formula & case & functional & remark & result \\
\hline
amorphous SiO2 with an OH coverage of 4.1 nm⁻² & etch step (*O)2Si(OH)2 + HF(g) → (*O)2SiF(OH) + H2O(g) (HF replacing OH, with a neighbouring group of the surface as the proton's relay), at one SiO₄ unit with initial-state Si–O distances of 1.60, 1.63, 1.64 and 1.64 Å, lateral cell area 1.45 nm² & ωB97M-V//r2SCAN+rVV10 & r2SCAN+rVV10 missed its lab check on barriers; one patch of a glass that a learned potential made; one site of one small amorphous model; the surface is metastable, as it has a lower form & energy barrier from the adsorbed state 0.98 eV; apparent activation barrier relative to the separated reactants 0.28 eV; E_a,rev (from the adsorbed products) 0.64 eV \\
H-terminated Si(100)-(2×1) with one H per dimer atom & reaction Si-H* + HfCl4 → Si-Cl* + HfHCl3 (ligand's swap with surface hydrogen), 1.18 nm² surface cell & rev-vdW-DF2//r2SCAN+rVV10 & not checked against measurements & energy barrier measured from the adsorbed state 1.10 eV; relative energy of the transition state (zero = separated reactants) 0.69 eV; activation energy of the reverse reaction starting from the adsorbed products 0.17 eV; overall reaction barrier, maximum energy rise from any state to a subsequent state, including product desorption 1.52 eV \\